Calculated properties

TiNbCoNiCu2 in P3m1, 1 + 1 superlattice by MACE-MPA-0 (machine-learned potential) → formation energy from the elements -0.09 eV atom⁻¹
Ag2InGaO4 in P2/m, 1 + 1 superlattice by PBEsol → average electron effective mass 0.31 m₀
AuGeSiTi in P4/nmm, #129 by LDA → density of states N(E) averaged over approximately EF ± 0.4 eV 0.533 states/eV per atom
PbW3 in Pm-3n, #223 by optPBE-vdW → density of states N(E) averaged over approximately EF ± 0.4 eV 0.618 states/eV per atom
CuInPdZr in P42/mmc, #131 by PBEsol → mean atomic volume 16.8 Å^3/atom
CCdTi2 in R-3m, #166 by LAK → R at 589 nm 48.73 %, n(589 nm) 2.985, imaginary refractive index (589 nm) 2.722, n(193 nm) 1.273, imaginary refractive index (193 nm) 2.297
Ba2CuO3 in Immm, #71 by r2SCAN+rVV10 → calculated E_gap 0.00 eV
ordered Mo1.5W1.5Si in R32, #155, 1/1 superlattice by r2SCAN → mass per unit volume 12.65 g/cm^3, mean nearest-neighbour distance 2.520 Å, a 6.928 Å, cell parameter along the c axis 8.484 Å, mean interatomic distance between molybdenum and its 14 nearest neighbouring atoms 2.847 Å, mean interatomic distance between tungsten and its 14 nearest neighbouring atoms 2.846 Å
B8CrW in Pmn21, #31, 2/2 superlattice by r2SCAN → mass per unit volume 6.692 g/cm^3, mean nearest-neighbour distance 1.836 Å, a 2.923 Å, lattice constant b 11.24 Å, cell parameter along the c axis 4.866 Å, mean interatomic distance between chromium and its 12 nearest neighbouring atoms 2.194 Å
PdV5 in P4/mmm, #123 by r2SCAN → density of states N(E) averaged over approximately EF ± 0.4 eV 1.132 states/eV per atom
ordered Zr0.5Ti0.5S2 in P2/m, #10 by r2SCAN+D3(BJ) → calculated E_gap 0.50 eV
Ag2Cu2GaInSc2 in P-4m2, #115, 3/3 superlattice by r2SCAN → mass per unit volume 7.591 g/cm^3, mean nearest-neighbour distance 2.784 Å, a 4.562 Å, cell parameter along the c axis 19.47 Å, mean interatomic distance between indium and its 8 nearest neighbouring atoms 2.842 Å, mean interatomic distance between gallium and its 8 nearest neighbouring atoms 2.757 Å
BeCu2SiS4 in Amm2 by r2SCAN → mass per unit volume 3.648 g/cm^3, mean nearest-neighbour distance 2.146 Å, a 3.538 Å, lattice constant b 7.118 Å, cell parameter along the c axis 10.57 Å, mean interatomic distance between sulfur and its 4 nearest neighbouring atoms 2.217 Å
α-cristobalite germanium dioxide by SG4 → direction-averaged hole mass mh (harmonic mean) 2.681 m₀
zirconium disulfide in R-3m, #166 by LDA → calculated E_gap 0.47 eV [measured: ZrS2 (C6, P-3m1): band gap 1.68 eV (indirect)]
LiCuSiS3 in P1, 2 + 2 superlattice by r2SCAN50 → calculated E_gap 5.54 eV
ordered Mg0.5Hg0.5S in I-42d, #122 by PET-OMat-S (machine-learned potential) → elastic modulus C44 25.98 GPa, Poisson's ratio νH in the Hill approximation 0.347, longitudinal sound speed in the polycrystalline material 3.981 km/s, vt (polycrystal) 1.927 km/s, Debye temperature derived from elastic moduli 220.8 K
CuAl2Ru2 in P4/m, 1 + 1 superlattice by r2SCAN → mean atomic volume 13.2 Å^3/atom
CuHf in P4/nmm, #129 by HSE06 → density of states N(E) averaged over approximately EF ± 0.4 eV 0.433 states/eV per atom
AsCrMnP in Pm, #6, 1/1 superlattice by PBEsol → formation energy from the elements -0.44 eV atom⁻¹
BPt2 in P63/mmc, #194 by TPSS → density of states N(E) averaged over approximately EF ± 0.4 eV 0.523 states/eV per atom
ordered Pt3Al0.5Ga0.5 in R-3m, #166, 2/2 superlattice by PET-MAD-S 1.6 (machine-learned potential) → formation energy from the elements -0.60 eV atom⁻¹
Co4Ir2MoW in Cm, #8, 2/2 superlattice by MACE-MPA-0 (machine-learned potential) → mean atomic volume 12.8 Å^3/atom
FeGaIrTi in F-43m, #216 by rMS-RPBEl → mean atomic volume 13.3 Å^3/atom